Compound; Space group; System; Method; Heat-capacity-weighted anharmonic phonon linewidth as a percentage of frequency
Rb2MoO3(SeO3); #62; at T = 300 K; r2SCAN; 4.6